Calculated properties

Q: What does DFT (PBEsol) give for BaSrTi2O6 (barium strontium titanium oxide) (Imm2) (remark: doubtful)?
A: The harmonic mean of the directional hole effective masses is 1.184 m0.

Task: estimate the r2SCAN meta-GGA result for Ta3TiSi8 (tantalum titanium silicide) (C222).
Answer: density of states within about 0.4 eV of the Fermi energy 0.281 states/eV per atom

Task: estimate the DFT (PBEsol) result for As2CdSi (P3m1) (under 1 GPa).
Answer: calculated bandgap energy 0.00 eV
Experiment gives As2CdSi (I-42d) at ambient pressure a band gap of 1.6 eV.

Q: What does r2SCAN meta-GGA give for NiSi (nickel silicide) (P63/mmc) (starting from the wurtzite structure)?
A: The density of states within about 0.2 eV of the Fermi energy is 0.421 states/eV per atom.